DFT results

Task: estimate the HSEsol result for NiCo3Ru2(11-20) surface in P3m1 (7.8 Å thick).
Answer: calculated band gap 0.00 eV

Task: estimate the PBEsol result for the (010) surface of Hg2ZnSeTe2 in Cm (4.4 Å film).
Answer: electron affinity 3.71 eV

Task: estimate the r2SCAN+SOC result for AgRhMg6(100) surface in I4/mmm (4.6 Å thick) (remark: doubtful: it includes the strain energy of another functional's geometry).
Answer: surface energy 0.96 J/m2

Q: What does GW (G0W0@r2SCAN) give for GaInO3 II?
A: The calculated widest gap near the Fermi level is 3.288 eV and the calculated gap between filled and empty levels is 3.288 eV.
Experimentally, GaInO3 (β-Ga2O3 type, C2/m) has a band gap of 3.3 eV (approximate).